Computed values

Q: What does r2SCAN+rVV10 give for Pt interstitial inside the layer of free-standing monolayer 2H-MoTe2 (remark: not checked against measurements)?
A: The binding energy of the free neutral atom to the sheet (positive if bound) is 4.16 eV.

Q: What does HSE give for a Ti–Zr defect pair (Ti_Hf–Zr_Hf) in o-HfO2 [No. 29] (charge -2, spin 1, about C1 symmetry, nucleus: Ti with 7 O at 2.15 to 2.40 Å, part of the defect and with the most spin) (remark: not checked against measurements; the electron may be partly the host's own)?
A: The e²qQ/h of ⁴⁷Ti is -25.6 MHz and the EFG asymmetry parameter η is 0.62.

Q: What does HSE06 on r2SCAN geometries give for an O atom (of a hydroxyl; neighbours In at 2.16 Å (which has 5 O), In at 2.24 Å (5 O), In at 2.65 Å (5 O); H at 0.974 Å; 0.97 Å from the defect) at an O vacancy holding two H (charge +2; as one H on metal and a hydroxyl; the missing O was bonded to 2 In, 1 Ga and 1 Zn; nearest metals Zn at 2.0 Å, In at 2.2 Å, In at 2.3 Å, Ga at 2.5 Å and In at 3.4 Å) in a-In–Ga–Zn–O with cation ratio In:Ga:Zn = 1:2:1 (remark: such values missed their lab check; a learned potential made the glass)?
A: The ¹⁷O QCC (C_Q) is -5.97 MHz and the EFG asymmetry parameter η is 0.82.

Task: estimate the r2SCAN+rVV10 result for the reaction GeH3* + H* → GeH2* + H2(g) (elimination from an adsorbed fragment; the group's H leaves with the other site's H) at two bonded surface atoms (Ge-GeH3 and Ge-H) on otherwise H-terminated Ge(110) (slab model with a 1.36 nm² lateral cell).
Answer: ΔE_ZPE of activation -0.09 eV